H interstitial in amorphous InGaZnO4 (cooling rate 3 K/ps), 168-atom cell, configuration 1 | DD-PBE0 (remark: a learned potential made the glass; the activation energy is too high, to judge by measurements; corrected for the glass's own relaxation) | long-range migration barrier from the deepest site (charge +1) 1.50 eV